First-principles data

Task: estimate the DFT-r2SCAN result for an O atom (bonded to 1 In and 2 Ga; 2.70 Å from the defect) at an O vacancy (charge 0; the missing O was bonded to 2 Ga and 1 Zn; nearest metals Zn at 1.3 Å, Ga at 1.6 Å, Ga at 1.7 Å, Ga at 3.5 Å and In at 3.8 Å) in amorphous InGaZnO4 of low density (4.75 g/cm³) (remark: such values missed their lab check; a learned potential made the glass).
Answer: nuclear quadrupole coupling constant C_Q of ¹⁷O 5.04 MHz and quadrupolar asymmetry 0.76

Q: What does HSE06 on r2SCAN geometries give for an O atom (bonded to 1 In and 3 Zn; 2.88 Å from the defect) at an O vacancy (charge +2; the missing O was bonded to 1 In and 3 Zn; nearest metals Zn at 2.0 Å, Zn at 2.2 Å, In at 2.4 Å, Zn at 2.7 Å and Zn at 3.3 Å) in amorphous In-Zn oxide (In:Zn = 1:2) (remark: such values missed their lab check; a learned potential made the glass; includes a lasting rearrangement of the glass)?
A: The nuclear quadrupole coupling constant C_Q of ¹⁷O is -2.48 MHz.

Task: estimate the r2SCAN with semicore states result for an O atom (bonded to 1 Ga and 2 Zn at 1.84 to 2.00 Å) in a-GaZnO (Ga:Zn = 1:1) (quenched, defect-free, sample ID 1) (remark: such values missed their lab check; a learned potential made the glass).
Answer: nuclear quadrupole coupling constant C_Q of ¹⁷O 5.35 MHz

Task: estimate the LAK on r2SCAN geometries result for an O atom (bonded to 1 In, 1 Ga and 1 Zn; to 1 In, 1 Ga and 2 Zn without the defect; 3.60 Å from the defect) at an O vacancy (charge +2; the missing O was bonded to 1 Ga and 3 Zn; nearest metals Zn at 2.2 Å, Ga at 2.5 Å, Zn at 2.6 Å, Zn at 2.7 Å and Zn at 3.4 Å) in amorphous indium gallium zinc oxide with an atomic ratio of In:Ga:Zn = 1:3:6 (remark: such values missed their lab check; a learned potential made the glass).
Answer: nuclear quadrupole coupling constant C_Q of ¹⁷O 4.22 MHz

Task: estimate the DFT-r2SCAN result for an O atom (bonded to 3 In and 1 Zn; 2.37 Å from the defect) at interstitial H (charge +1; as a hydroxyl; nearest metals In at 2.4 Å, In at 2.5 Å, In at 2.6 Å, In at 2.8 Å and In at 3.3 Å) in a-InZnO (In:Zn = 5:1) (remark: such values missed their lab check; a learned potential made the glass).
Answer: nuclear quadrupole coupling constant C_Q of ¹⁷O -2.80 MHz and quadrupolar asymmetry 0.72

Task: estimate the LAK on r2SCAN geometries result for an O atom (bonded to 1 In, 2 Ga and 1 Zn at 1.89 to 2.45 Å) in amorphous indium gallium zinc oxide with an atomic ratio of In:Ga:Zn = 4:2:3 (quenched, defect-free, sample ID 2) (remark: such values missed their lab check; a learned potential made the glass; the sign means little, as η is near 1).
Answer: nuclear quadrupole coupling constant C_Q of ¹⁷O -1.66 MHz

Q: What does HSE06 on r2SCAN geometries give for an O atom (bonded to 3 Ga; 2.68 Å from the defect) at an O vacancy holding one H (charge -1; as H on metal; the missing O was bonded to 3 Ga; nearest metals Ga at 1.4 Å, Ga at 1.6 Å, Ga at 2.2 Å, Ga at 3.4 Å and Zn at 3.4 Å) in a-GaZnO (Ga:Zn = 2:1) (remark: such values missed their lab check; a learned potential made the glass; metals trap two of the electrons, and in HSE06 such forms are almost never as stable as charge +1)?
A: The nuclear quadrupole coupling constant C_Q of ¹⁷O is 6.02 MHz.

Q: What does DFT-r2SCAN give for an O atom (bonded to 2 In and 1 Ga; to 1 In and 2 Ga without the defect; 1.98 Å from the defect) at an O vacancy (charge +2; the missing O was bonded to 1 In and 2 Ga; nearest metals In at 1.8 Å, Ga at 1.9 Å, Ga at 2.2 Å, Ga at 3.5 Å and Zn at 3.7 Å) in amorphous In-Ga-Zn oxide (In:Ga:Zn = 1:2:1) (remark: such values missed their lab check; a learned potential made the glass; includes a lasting rearrangement of the glass)?
A: The nuclear quadrupole coupling constant C_Q of ¹⁷O is 6.08 MHz and the quadrupolar asymmetry is 0.30.

Q: What does DFT-r2SCAN give for an O atom (bonded to 2 In, 1 Ga and 1 Zn at 1.81 to 2.32 Å) in amorphous indium gallium zinc oxide with an atomic ratio of In:Ga:Zn = 3:1:2 (quenched, defect-free, sample ID 7) (remark: such values missed their lab check; a learned potential made the glass)?
A: The nuclear quadrupole coupling constant C_Q of ¹⁷O is -3.37 MHz and the quadrupolar asymmetry is 0.73.

Q: What does HSE06 on r2SCAN geometries give for an O atom (neighbours In at 2.07 Å (which has 5 O), In at 2.08 Å (6 O), In at 2.10 Å (5 O); 2.94 Å from the defect) at an O vacancy (charge +2; the missing O was bonded to 3 In; nearest metals In at 2.4 Å, In at 2.6 Å, In at 2.8 Å, In at 3.8 Å and In at 3.9 Å) in In$_2$O$_3$ in the amorphous phase (remark: such values missed their lab check; a learned potential made the glass)?
A: The nuclear quadrupole coupling constant C_Q of ¹⁷O is 6.23 MHz and the quadrupolar asymmetry is 0.46.

Task: estimate the HSE06 on r2SCAN geometries result for an O atom (bonded to 1 In and 2 Ga at 1.90 to 2.14 Å) in a-InGaO (In:Ga = 1:5) (quenched, defect-free, sample ID 1) (remark: such values missed their lab check; a learned potential made the glass).
Answer: nuclear quadrupole coupling constant C_Q of ¹⁷O 4.22 MHz

Task: estimate the DFT-r2SCAN result for an O atom (bonded to 2 In and 1 Zn at 1.87 to 2.11 Å) in amorphous indium gallium zinc oxide with an atomic ratio of In:Ga:Zn = 2:1:2 (quenched, defect-free, sample ID 1) (remark: such values missed their lab check; a learned potential made the glass).
Answer: nuclear quadrupole coupling constant C_Q of ¹⁷O 4.66 MHz and quadrupolar asymmetry 0.38

Task: estimate the DFT-r2SCAN result for an O atom (bonded to 3 In and 1 Zn; 3.30 Å from the defect) at interstitial H (charge +1; as a hydroxyl; nearest metals Zn at 2.6 Å, In at 2.7 Å, In at 2.7 Å, In at 2.9 Å and Zn at 2.9 Å) in amorphous indium gallium zinc oxide with an atomic ratio of In:Ga:Zn = 5:1:6 (remark: such values missed their lab check; a learned potential made the glass).
Answer: nuclear quadrupole coupling constant C_Q of ¹⁷O -2.29 MHz and quadrupolar asymmetry 0.70

Q: What does HSE06 on r2SCAN geometries give for an O atom (bonded to 1 Ga and 2 Zn; 3.89 Å from the defect) at interstitial H (charge -1; as a hydroxyl; nearest metals Zn at 2.5 Å, Zn at 2.5 Å, Zn at 2.6 Å, Zn at 2.6 Å and Zn at 3.1 Å) in a-GaZnO (Ga:Zn = 1:5) (remark: such values missed their lab check; a learned potential made the glass; metals trap two of the electrons, and in HSE06 such forms are almost never as stable as charge +1; includes a lasting rearrangement of the glass)?
A: The nuclear quadrupole coupling constant C_Q of ¹⁷O is 5.27 MHz.

Task: estimate the LAK on r2SCAN geometries result for an O atom (bonded to 3 In and 1 Zn; 3.93 Å from the defect) at an O vacancy holding two H (charge 0; as two H on metals; the missing O was bonded to 2 In and 1 Zn; nearest metals In at 2.1 Å, In at 2.1 Å, Zn at 2.2 Å, In at 3.2 Å and Zn at 3.2 Å) in amorphous indium gallium zinc oxide with an atomic ratio of In:Ga:Zn = 5:1:3 (remark: such values missed their lab check; a learned potential made the glass).
Answer: nuclear quadrupole coupling constant C_Q of ¹⁷O 1.33 MHz

Q: What does DFT-r2SCAN give for an O atom (bonded to 1 In and 3 Zn; 3.95 Å from the defect) at an O vacancy (charge +2; the missing O was bonded to 1 In and 3 Zn; nearest metals Zn at 2.0 Å, Zn at 2.3 Å, In at 2.4 Å, Zn at 2.6 Å and Zn at 3.3 Å) in amorphous indium gallium zinc oxide with an atomic ratio of In:Ga:Zn = 1:1:4 (remark: such values missed their lab check; a learned potential made the glass)?
A: The nuclear quadrupole coupling constant C_Q of ¹⁷O is -2.34 MHz and the quadrupolar asymmetry is 0.89.

Task: estimate the LAK on r2SCAN geometries result for an O atom (bonded to 4 In; 3.29 Å from the defect) at an O vacancy (charge 0; the missing O was bonded to 3 In and 1 Ga; nearest metals Ga at 1.5 Å, In at 1.8 Å, In at 2.3 Å, In at 2.8 Å and In at 3.8 Å) in amorphous In-Ga-Zn oxide (In:Ga:Zn = 4:1:1) (remark: such values missed their lab check; a learned potential made the glass).
Answer: nuclear quadrupole coupling constant C_Q of ¹⁷O -2.04 MHz

Task: estimate the DFT-r2SCAN result for an O atom (bonded to 2 Ga and 1 Zn; 2.44 Å from the defect) at an O vacancy (charge +2; the missing O was bonded to 2 In, 1 Ga and 1 Zn; nearest metals In at 2.1 Å, Ga at 2.2 Å, Zn at 2.5 Å, Zn at 3.6 Å and In at 3.6 Å) in amorphous indium gallium zinc oxide with an atomic ratio of In:Ga:Zn = 1:3:2 (remark: such values missed their lab check; a learned potential made the glass).
Answer: nuclear quadrupole coupling constant C_Q of ¹⁷O 5.39 MHz and quadrupolar asymmetry 0.38

Task: estimate the r2SCAN with semicore states result for an O atom (bonded to 3 In and 1 Ga at 1.85 to 2.25 Å) in amorphous In-Ga-Zn oxide (In:Ga:Zn = 3:2:1) (defect-free, quenched sample 1) (remark: such values missed their lab check; a learned potential made the glass).
Answer: nuclear quadrupole coupling constant C_Q of ¹⁷O -2.70 MHz

Task: estimate the HSE06 on r2SCAN geometries result for an O atom (bonded to 2 In and 1 Ga; 2.92 Å from the defect) at interstitial H (charge -1; as H on metal; nearest metals Ga at 1.8 Å, In at 2.1 Å, Zn at 2.6 Å, Zn at 2.7 Å and In at 3.0 Å) in amorphous indium gallium zinc oxide with an atomic ratio of In:Ga:Zn = 2:1:1 (remark: such values missed their lab check; a learned potential made the glass; usually not the lowest form at this charge).
Answer: nuclear quadrupole coupling constant C_Q of ¹⁷O 4.17 MHz

Q: What does HSE06 on r2SCAN geometries give for an O atom (bonded to 3 Ga; 3.02 Å from the defect) at interstitial H (charge -1; as H on metal; nearest metals Ga at 1.5 Å, Ga at 2.7 Å, Ga at 2.9 Å, Ga at 3.1 Å and Ga at 3.4 Å) in Ga$_2$O$_3$ in the amorphous phase (remark: such values missed their lab check; a learned potential made the glass; usually not the lowest form at this charge)?
A: The nuclear quadrupole coupling constant C_Q of ¹⁷O is 5.25 MHz.

Task: estimate the HSE06 on r2SCAN geometries result for an O atom (bonded to 3 In and 1 Ga; to 2 In and 1 Ga without the defect; 3.63 Å from the defect) at interstitial H (charge +1; as a hydroxyl; nearest metals In at 2.5 Å, In at 2.7 Å, In at 2.7 Å, In at 2.9 Å and In at 3.0 Å) in a-InGaO (In:Ga = 3:1) (remark: such values missed their lab check; a learned potential made the glass; includes a lasting rearrangement of the glass).
Answer: nuclear quadrupole coupling constant C_Q of ¹⁷O 4.32 MHz

Q: What does LAK on r2SCAN geometries give for an O atom (bonded to 2 In and 2 Zn at 2.01 to 2.15 Å) in a-InZnO (In:Zn = 2:1) (quenched, defect-free, sample ID 1) (remark: such values missed their lab check; a learned potential made the glass)?
A: The nuclear quadrupole coupling constant C_Q of ¹⁷O is -1.97 MHz.

Q: What does HSE06 on r2SCAN geometries give for an O atom (bonded to 2 In and 1 Ga; 3.17 Å from the defect) at interstitial H (charge +1; as a hydroxyl; nearest metals In at 2.6 Å, Ga at 2.8 Å, In at 2.8 Å, Ga at 3.0 Å and Ga at 3.0 Å) in a-InGaO (In:Ga = 1:1) (remark: such values missed their lab check; a learned potential made the glass)?
A: The nuclear quadrupole coupling constant C_Q of ¹⁷O is 4.58 MHz.

Q: What does DFT-r2SCAN give for an O atom (bonded to 2 In and 1 Ga; 2.64 Å from the defect) at interstitial H (charge +1; as a hydroxyl; nearest metals Ga at 2.3 Å, Zn at 2.6 Å, Ga at 2.9 Å, In at 3.1 Å and Ga at 3.2 Å) in amorphous indium gallium zinc oxide with an atomic ratio of In:Ga:Zn = 2:2:1 (remark: such values missed their lab check; a learned potential made the glass; includes a lasting rearrangement of the glass)?
A: The nuclear quadrupole coupling constant C_Q of ¹⁷O is 3.84 MHz and the quadrupolar asymmetry is 0.33.